First-principles data

PBEsol gives Cs$_3$SbS$_3$ in R3m an ε$_s$ of 9.1.